Within transition-state theory on optB88-vdW//r2SCAN+rVV10 (no better than guessing on published processes), the initial uptake of tricarbonyl(trimethylenemethane)ruthenium after the inhibitor 3-hexyne (100 Pa; a full layer wherever it stays) on bare Ru(0001) versus amorphous Al2O3 with 7.2 OH per nm² (precursor at 10 Pa) (remark: r2SCAN+rVV10 missed its lab check on sticking probabilities; first steps on ideal surfaces, not a film's selectivity; one patch of a glass that a learned potential made; the limits are for a further step that takes 1 s or no time; the slab has a lower form; this approach missed its lab check on selectivity; uptake on Ru(0001) is rough) is found to have a lower bound on log10(r_uptake on Ru(0001) / r_uptake on Al2O3) at 150 °C of -15.4, a lower bound on log10(r_uptake on Ru(0001) / r_uptake on Al2O3) at 250 °C of -12.4, a lower bound on log10(r_uptake on Ru(0001) / r_uptake on Al2O3) at 350 °C of -10.3, an upper limit of log10 of the uptake rate on Ru(0001) over that on Al2O3 at 150 °C of -12.0, an upper limit of log10 of the uptake rate on Ru(0001) over that on Al2O3 at 250 °C of -9.6 and an upper limit of log10 of the uptake rate on Ru(0001) over that on Al2O3 at 350 °C of -7.0.